First-principles data

r²SCAN predicts that CrMo3Fe2 (No. 38) (remark: doubtful: the cell and its end members may not have kept one structure) has an energy of mixing from Cr2Fe and Mo2Fe in the Fmmm structure of -159.5 meV/atom.